DFT results

Task: estimate the DFT-PBE result for an ultrathin sheet of HfSnS$_4$ (C2/m) (1 monolayer).
Answer: ionization energy 6.5 eV

Q: What does DFT-PBE give for the (11-20) surface of CdZn3S2Se2 (P3m1) (6.0 Å film)?
A: The ionization energy is 5.9 eV.